At the r2SCAN level, BiSn₂In₂Sb (P4̄m2, #115) shows a V/N of 33 Å³/atom.
According to r2SCAN, Mg₂Si (Fm3̄m, #225) (-1.2% uniaxial strain along [001]) has an elastic strain energy of 1.174 meV per atom and a σ_uniaxial (tensile > 0) of -1.489 GPa.
According to SevenNet-l3i5 (machine-learned potential), Al₄IrNi₂Co (Pmmm, #47) has a lowest optical phonon frequency at Γ (imaginary shown as negative) of 99.95 cm-1.
According to MACE-MPA-0 (machine-learned potential), Sn₃Si₅ (R3m, #160) (at 8 GPa) (remark: without LO-TO splitting) has a highest Γ-point phonon frequency of 460 cm-1.
At the r2SCAN level, GaCuPdMg (F4̄3m, #216) shows a density ρ of 7.603 g/cm³, a mean distance to the closest neighbouring atom of 2.655 Å, an a-axis lattice constant of 6.132 Å and a mean bond length between the Pd site and its 8 nearest neighbours of 2.655 Å.
At the PET-OMAD-S (machine-learned potential) level, Al₃B₃P₄As₂ (P3m1, #156) shows a G_VRH of 55.01 GPa, a Young's modulus (Voigt–Reuss–Hill average) of 139.3 GPa, an elastic tensor component C11 of 163.1 GPa, an elastic tensor component C12 of 54.96 GPa, an elastic tensor component C13 of 57.66 GPa and an elastic tensor component C33 of 241.9 GPa.
According to MACE-MPA-0 (machine-learned potential), RuIrW₂ (I4/mmm, #139) has a G_VRH of 172.2 GPa, a Young's modulus (Voigt–Reuss–Hill average) of 436.4 GPa, an elastic tensor component C11 of 501.0 GPa, an elastic tensor component C12 of 240.3 GPa, an elastic tensor component C13 of 195.3 GPa and an elastic tensor component C33 of 549.7 GPa.
According to PBEsol, Ir₂TiY (P4/mmm, #123) has a computed electronic band gap of 0.0 eV.
According to PET-OMAD-S (machine-learned potential), TeO3 (R-3c) (at 2 GPa) has a G_VRH of 84.70 GPa, a Young's modulus (Voigt–Reuss–Hill average) of 198.2 GPa, an elastic tensor component C11 of 187.0 GPa, an elastic tensor component C12 of 3.06 GPa, an elastic tensor component C13 of 85.05 GPa and an elastic tensor component C33 of 232.2 GPa.
According to CAM-B3LYP, Ga₂Ru (Fddd, #70) has a computed electronic band gap of 2.9 eV. When it is measured, the band gap is 0.42 eV (thermal gap).
At the r2SCAN+D4 level, In₄P₃Sb (Amm2, #38) (-0.75% biaxial strain in the (100) plane) shows a V/N of 27 Å³/atom.
At the vdW-DF3-opt2 level, Al₃NiRu₂ (P3̄m1, #164) (+3% biaxial strain in the (0001) plane) shows a V/N of 13 Å³/atom.
According to r2SCAN, Ti3IrRh2 (P4/mmm) has a V/N of 15 Å³/atom.
According to optB86b-vdW, Sc₃GeSe₂ (Immm, #71) has a mean density of states in a window of roughly ±0.2 eV centred on EF of 0.335 states/eV per atom.
At the PBEsol level, PB₃O₆ (C2, #5) shows a ΔEf of -2.2 eV per atom.
According to HSE06, Mg2Hf2As3P (Pm) has a V/N of 20 Å³/atom.